Simulation summary

Ag4 Pt1 Y5 [P4/mmm, #123]
functional: r2SCAN
density of states at the Fermi level: 0.60 per eV per atom

La1 Mg1 Zn17 [R3m, #160]
functional: r2SCAN
modulus of the magnesium nuclear quadrupole coupling e²Qq/h: 2.34 MHz
maximum magnesium nuclear quadrupole resonance (NQR) frequency: 0.701 MHz

Fe14ZnGe [Cmmm]
functional: r2SCAN
iron 3d occupation number per atom: 6.8
occupied Fe 3d band center relative to the Fermi level: -2.47 eV
zinc 3d occupation number per atom: 9.9
occupied Zn 3d band center relative to the Fermi level: -7.64 eV
germanium 4s occupation number per atom: 1.5
occupied Ge 4s band center relative to the Fermi level: -9.92 eV

Co4RuAl5 [P4/mmm]
functional: r2SCAN
orbital-resolved DOS at EF for Co 3d (eV⁻¹ per Co atom): 0.27
orbital-resolved DOS at EF for Ru 4d (eV⁻¹ per Ru atom): 0.60
orbital-resolved DOS at EF for Al 3p (eV⁻¹ per Al atom): 0.095